{"compound": "rhombohedral PdPt2Sb2", "space_group": "R-3m, #166", "system": "Ga_Sb, 1 of 14 replaced", "method": "PET-OMAD-S (machine-learned potential)", "ΔE_sub [eV]": 0.04}
{"compound": "SiC2N4", "space_group": "Pn-3m", "system": "Co substituting for C, 1 in 16", "method": "PBEsol", "ΔE_sub [eV]": 4.62}
{"compound": "Mg3ZnSe4", "space_group": "P-43m", "system": "Sb substituting for Se, 1 in 16", "method": "HSE06", "remark": "doubtful: it includes the strain energy of another functional's geometry", "ΔE_sub [eV]": 3.61}
{"compound": "Mo2FeB2", "space_group": "P4/mbm", "system": "Ga substituting for B, 1 in 12", "method": "BEEF-vdW", "remark": "doubtful: it includes the strain energy of another functional's geometry", "ΔE_sub [eV]": 2.76}
{"compound": "BeHg3S4", "space_group": "I-42m", "system": "Ag substituting for Hg (site 1 of 2), 1 in 24", "method": "HSE06", "remark": "doubtful: it includes the strain energy of another functional's geometry", "ΔE_sub [eV]": 1.02}
{"compound": "γ-TiAl", "space_group": "P4/mmm, #123", "system": "Y_Ti, 1 of 16 replaced", "method": "SevenNet-l3i5 (machine-learned potential)", "ΔE_sub [eV]": 0.58}
{"compound": "orthorhombic Sr4GaSi3", "space_group": "Pmm2, #25", "system": "Sn_Ga, 1 of 4 replaced", "method": "HSE06", "ΔE_sub [eV]": -0.35}
{"compound": "monoclinic HfZr2NbN4", "space_group": "P2/m, #10", "system": "C_N (next to 2 Hf, 1 Nb and 3 Zr), 1 of 16 replaced", "method": "r2SCAN", "ΔE_sub [eV]": 1.25}
{"compound": "SnGe2Si4", "space_group": "P1", "system": "As substituting for Sn (next to 1 Ge, 1 Si and 2 Sn), 1 in 4", "method": "PBEsol", "ΔE_sub [eV]": -0.08}
{"compound": "famatinite-type Cu3AsSe4", "system": "Ir_Cu (site 2 of 2), 1 of 12 replaced", "method": "BLYP", "remark": "doubtful: it includes the strain energy of another functional's geometry", "ΔE_sub [eV]": 0.76}
{"compound": "Y4O", "space_group": "Pm-3m", "system": "F substituting for O, 1 in 8", "method": "r2SCAN", "ΔE_sub [eV]": 0.50}
{"compound": "TiPtSi2", "space_group": "Pmn21", "system": "Ga substituting for Si (next to 4 Pt, 3 Si and 3 Ti), 1 in 16", "method": "PBEsol", "ΔE_sub [eV]": -0.15}
{"compound": "tetragonal Ti2Pt9In", "space_group": "P4/mmm, #123", "system": "Mo_Ti, 1 of 4 replaced", "method": "TM", "remark": "doubtful: it includes the strain energy of another functional's geometry", "ΔE_sub [eV]": 2.84}
{"compound": "triclinic Fe3Al2Si3", "space_group": "P-1, #2", "system": "Pd_Al (13-fold site), 1 of 8 replaced", "method": "MACE-MPA-0 (machine-learned potential)", "ΔE_sub [eV]": 0.89}
{"compound": "La3Co7Ga2", "space_group": "C2/m", "system": "Hg substituting for Ga, 1 in 6", "method": "PET-OMat-S (machine-learned potential)", "ΔE_sub [eV]": 1.61}
{"compound": "orthorhombic Cu3SbS4", "space_group": "Pmn2_1, #31", "system": "Sn_Cu (site 2 of 2), 1 of 12 replaced", "method": "r2SCAN", "ΔE_sub [eV]": 0.72}
{"compound": "orthorhombic Ga3AlSb4", "space_group": "C222_1, #20", "system": "Ge_Sb (next to 4 Ga), 1 of 16 replaced", "method": "PBEsol", "remark": "doubtful", "ΔE_sub [eV]": 0.38}
{"compound": "cubic La6In2CO", "space_group": "Fm-3m, #225", "system": "Sc_In, 1 of 8 replaced", "method": "r2SCAN+rVV10", "remark": "doubtful", "ΔE_sub [eV]": 2.79}
{"compound": "rhombohedral Hg2Zn5S6Te", "space_group": "R3m, #160", "system": "Br_S (site 2 of 6), 1 of 18 replaced", "method": "r2SCAN", "ΔE_sub [eV]": 0.42}
{"compound": "V5RuGe2", "space_group": "P-4m2", "system": "Pd substituting for Ru, 1 in 4", "method": "OFR2", "remark": "doubtful: it includes the strain energy of another functional's geometry", "ΔE_sub [eV]": 0.95}
{"compound": "trigonal Ta5NbC3", "space_group": "P3m1, #156", "system": "W_Ta (site 4 of 5), 1 of 20 replaced", "method": "r2SCAN+SOC", "remark": "doubtful: it includes the strain energy of another functional's geometry", "ΔE_sub [eV]": 0.98}
{"compound": "trigonal MoN", "space_group": "P31c, #159", "system": "Zn_Mo (site 1 of 2), 1 of 24 replaced", "method": "LDA", "remark": "doubtful: it includes the strain energy of another functional's geometry", "ΔE_sub [eV]": 2.02}
{"compound": "tetragonal CoPt4Ni4", "space_group": "I4/mmm, #139", "system": "Fe_Ni, 1 of 12 replaced", "method": "OFR2", "remark": "doubtful: it includes the strain energy of another functional's geometry", "ΔE_sub [eV]": -0.53}
{"compound": "tetragonal Cu2PdGeSe4", "space_group": "I-42m, #121", "system": "P_Se, 1 of 16 replaced", "method": "r2SCAN", "ΔE_sub [eV]": 0.38}
{"compound": "RuCo2CuAl4", "space_group": "P4/mmm", "system": "Ni substituting for Co (site 1 of 2), 1 in 8", "method": "HSE06", "ΔE_sub [eV]": -0.84}
{"compound": "monoclinic Hf10VSnSb4", "space_group": "C2, #5", "system": "Zr_Hf (6-fold site), 1 of 20 replaced", "method": "r2SCAN+SOC", "remark": "doubtful: it includes the strain energy of another functional's geometry", "ΔE_sub [eV]": -0.28}
{"compound": "monoclinic Si2GeSn", "space_group": "P2/m, #10", "system": "Sb_Si (next to 1 Ge and 3 Si), 1 of 16 replaced", "method": "r2SCAN", "remark": "doubtful", "ΔE_sub [eV]": 0.39}
{"compound": "trigonal MgZn5Te6", "space_group": "P3m1, #156", "system": "As_Te (site 5 of 6), 1 of 18 replaced", "method": "MACE-MPA-0 (machine-learned potential)", "ΔE_sub [eV]": 1.12}
{"compound": "monoclinic Zn2Sn2P3Sb", "space_group": "C2, #5", "system": "Se_Sb, 1 of 4 replaced", "method": "PET-MAD-S 1.6 (machine-learned potential)", "ΔE_sub [eV]": -0.68}
{"compound": "Sc3HfPd4", "space_group": "R-3m", "system": "Zr substituting for Hf, 1 in 4", "method": "r2SCAN+SOC", "ΔE_sub [eV]": 0.10}
{"compound": "tetragonal MgBeSi2P4", "space_group": "I-4, #82", "system": "Pb_Si (site 2 of 2), 1 of 10 replaced", "method": "r2SCAN", "ΔE_sub [eV]": 1.27}
{"compound": "tetragonal MnFe2Al", "space_group": "I4/mmm, #139", "system": "Mg_Mn, 1 of 8 replaced", "method": "PET-OMat-S (machine-learned potential)", "ΔE_sub [eV]": 1.13}